NiAs-type MgTe (space group P63/mmc)
functional: HSEsol
computed Eg^dir: 2.83 eV
computed Eg (with SOC): 1.23 eV
D_calc: 4.93 g/cm³
experiment: MgTe (phase not stated): density = 3.86 g/cm³; MgTe (zincblende, F-43m): band gap = 3.4 eV (direct, low temperature)